According to PBEsol, triclinic Al2GaN2As (P1) has a D(E) averaged from about 0.4 eV below to about 0.4 eV above EF of 0.073 states/eV per atom.

At the r²SCAN+SOC level, a (101)-oriented tetragonal AlPd2Pt surface (I4/mcm) (8.9 Å thick film) shows a D(E) averaged from about 0.2 eV below to about 0.2 eV above EF of 0.570 states/eV per atom.

According to LDA, Ir8Te9S3 (P1) (remark: doubtful: it includes the strain energy of another functional's geometry) has a formation energy from the elements of -0.1 eV per atom.

At the PBEsol level, a neutral Hf-on-Ti antisite in HfTiFe2Ir2Ga2 (P-4m2) (32-atom cell) shows a D(E) averaged from about 0.4 eV below to about 0.4 eV above EF of 0.310 states/eV per atom.

According to GW (G0W0 from PBE), a (001) surface slab of ZrTl2Br6 (thickness ≈ 12 Å, indices referred to the ordered cell) has a calculated Eg (direct) of 4.704 eV.

At the rigid-ion Morse (force field) level, Sr3CaAl4O10 (P1) shows an elastic-constant Debye temperature TD of 459.1 K.

According to r2SCAN, a (110)-oriented tetragonal RhWV2 surface (P4/mmm) (4.3 Å thick film) has a specific surface energy of 2.6 J m-2.

At the r2SCAN level, As substituting for Ir in NbIr (P4/mmm) (1 in 16) shows a D(E) averaged from about 0.4 eV below to about 0.4 eV above EF of 0.721 states/eV per atom.

At the r²SCAN+SOC level, tetragonal CuAg3 (P4/nmm) shows a D(E) averaged from about 0.4 eV below to about 0.4 eV above EF of 0.277 states/eV per atom.

According to TM, hexagonal GaZn2Rh (P6_3/mmc) (remark: doubtful: it includes the strain energy of another functional's geometry) has a formation energy from the elements of -0.3 eV per atom.

According to PBEsol, a neutral Ir antisite on the Cu site in tetragonal CuIr3 (P4/mmm) (cell size N_atoms = 32) has a D(E) averaged from about 0.4 eV below to about 0.4 eV above EF of 0.869 states/eV per atom.

At the HSE06 level, O replacing S in tetragonal HgAg2GeS4 (I-42m) (1 out of 16) (remark: doubtful: it includes the strain energy of another functional's geometry) shows a ΔE_sub of -0.5 eV.

At the vdW-DF2 level, S replacing Se (site 1 of 4) in hexagonal GaIn3Se4 (P-6m2) (1 out of 24) (remark: doubtful: it includes the strain energy of another functional's geometry) shows a ΔE_sub of -0.2 eV.

According to HSE06, a (001)-oriented orthorhombic LiKO surface (Cmce) (12.8 Å thick film) has an average nearest-neighbor distance of 2.079 angstrom, a film thickness (nucleus to nucleus) of 11.36 angstrom and a shortest interatomic distance d_min of 1.703 angstrom.

According to EAM (force field), Ta4FePt (P4/mcc) has a volume per atom of 17 Å³ per atom.

According to PBEsol, a neutral Y antisite on the In site in tetragonal In2Y4O (I4/mmm) (cell size N_atoms = 35) has a D(E) averaged from about 0.4 eV below to about 0.4 eV above EF of 0.703 states/eV per atom.

At the r2SCAN level, a (110)-oriented triclinic V2Se3 surface (P-1) (8.0 Å thick film) (remark: not the ground state; doubtful) shows an ionization energy of 5.0 eV.

At the rMS-RPBEl level, orthorhombic Sc8TeSe3 (Amm2) (remark: doubtful: it includes the strain energy of another functional's geometry) shows a formation energy from the elements of -0.8 eV per atom.

According to PBEsol, P replacing B in AlB2-type ZrB2 (1 out of 16) has a D(E) averaged from about 0.4 eV below to about 0.4 eV above EF of 0.196 states/eV per atom.

At the r2SCAN level, the (100) surface of Ti3Al (I4/mmm) (7.9 Å film) shows an electron work function of 4.0 eV.

At the optB86b-vdW level, S replacing P (next to 3 Pd) in hexagonal PdPtLa2P2 (P-6m2) (1 out of 8) (remark: doubtful: it includes the strain energy of another functional's geometry) shows a ΔE_sub of -0.4 eV.

At the PBEsol level, orthorhombic NiVTa4 (Amm2) shows a D(E) averaged from about 0.4 eV below to about 0.4 eV above EF of 1.088 states/eV per atom and an enthalpy of mixing ΔH_mix from the Cmmm end members V5Ni and Ta5Ni of 5.770 meV per atom.

At the PET-MAD-S 1.6 (machine-learned potential) level, a neutral Te monovacancy in trigonal Pd2IrTe6 (P-31m) (27-atom supercell, elemental reference states) shows a formation enthalpy of 1.7 eV.

According to optB88-vdW, a (110)-oriented orthorhombic Hg2SeTe surface (Pmn2_1) (8.0 Å thick film) has an electron affinity χ of 4.1 eV.